reaction Co(tmeda)Cl* → Co(tmeda)* + Cl* on Si-terminated CoSi2(111), tmeda: tetramethylethylenediamine by harmonic transition-state theory on rev-vdW-DF2 (remark: this method missed its lab check on barriers; no saddle was found on the path) → lg(k_fwd/s⁻¹) at 200 °C 12.3, lg(k_fwd/s⁻¹) at 300 °C 12.6, lg(k_fwd/s⁻¹) at 400 °C 12.8, log10 of the site-normalized backward rate constant in s⁻¹ at unit coverages, 300 °C 9.1
scission of surface-bound COH into surface-bound OH and a carbon adatom on Ir(111) by harmonic transition-state theory on rev-vdW-DF2 (remark: this method missed its lab check on barriers) → lg(k_fwd/s⁻¹) at 200 °C -5.3, lg(k_fwd/s⁻¹) at 300 °C -2.2, lg(k_fwd/s⁻¹) at 400 °C 0.0, log10 of the site-normalized backward rate constant in s⁻¹ at unit coverages, 300 °C 5.3
Ta(CH3)3Cl2(a) + H(a) → Ta(CH3)2Cl2(a) + CH4(a) on TaSi2(10-12) (Si-terminated) by harmonic transition-state theory on optB88-vdW//rev-vdW-DF2 (remark: the same calculation in rev-vdW-DF2 missed its lab check on barriers) → log10 of the forward rate constant in s⁻¹ at 200 °C, per site at unit coverages 5.4, log10 of the forward rate constant in s⁻¹ at 300 °C, per site at unit coverages 6.9, log10 of the forward rate constant in s⁻¹ at 400 °C, per site at unit coverages 7.9
CH3N(C)CHCH2(a) → CH3N(C)CHCH(a) + H(a) on CoAl(110)-Al/Co by harmonic transition-state theory on optB88-vdW//rev-vdW-DF2 (remark: the same calculation in rev-vdW-DF2 missed its lab check on barriers; the program warned about an electronic state) → lg(k_fwd/s⁻¹) at 200 °C 6.1, lg(k_fwd/s⁻¹) at 300 °C 7.2, lg(k_fwd/s⁻¹) at 400 °C 8.0, log10 of the site-normalized backward rate constant in s⁻¹ at unit coverages, 300 °C 0.0
reaction Ti(CH3)* + H* → Ti* + CH4* on Si-terminated C49-TiSi2(021) (axes a < c < b) by harmonic transition-state theory on optB88-vdW//rev-vdW-DF2 (remark: the same calculation in rev-vdW-DF2 missed its lab check on barriers; the saddle is only one stage's, and another may be higher; DFT didn't follow the whole path) → log10 of the forward rate constant in s⁻¹ at 200 °C, per site at unit coverages 4.4, log10 of the forward rate constant in s⁻¹ at 300 °C, per site at unit coverages 6.1, log10 of the forward rate constant in s⁻¹ at 400 °C, per site at unit coverages 7.3, log10 of the site-normalized backward rate constant in s⁻¹ at unit coverages, 300 °C 5.5
loss of one N atom from adsorbed HCN to the surface, forming CH* and N*, on Al-terminated Al3Ta(110) by harmonic transition-state theory on rev-vdW-DF2 (remark: this method missed its lab check on barriers) → lg(k_fwd/s⁻¹) at 200 °C 7.1, lg(k_fwd/s⁻¹) at 300 °C 8.2, lg(k_fwd/s⁻¹) at 400 °C 9.0, log10 of the site-normalized backward rate constant in s⁻¹ at unit coverages, 300 °C 4.0, log10 γ at 300 °C, γ = reaction probability per gas-surface collision 0.0
the reaction MoN(CO)2* → MoN(CO)* + CO* on Mo(110) by harmonic transition-state theory on RPBE//rev-vdW-DF2 → lg(k_fwd/s⁻¹) at 200 °C 9.7, lg(k_fwd/s⁻¹) at 300 °C 10.3, lg(k_fwd/s⁻¹) at 400 °C 10.7, log10 of the site-normalized backward rate constant in s⁻¹ at unit coverages, 300 °C 10.3
the reaction Al(CH3CH(CH2)CH3)3Cl* + RuCl(CO)3* → Al(CH3CH(CH2)CH3)2Cl* + Ru(CH3CH(CH2)CH3)Cl(CO)3* on Al-terminated RuAl(100) by harmonic transition-state theory on rev-vdW-DF2 (remark: this method missed its lab check on barriers; a much lower path may exist) → log10 of the forward rate constant in s⁻¹ at 200 °C, per site at unit coverages -8.9, log10 of the forward rate constant in s⁻¹ at 300 °C, per site at unit coverages -5.1, log10 of the forward rate constant in s⁻¹ at 400 °C, per site at unit coverages -2.4, log10 of the site-normalized backward rate constant in s⁻¹ at unit coverages, 300 °C -2.0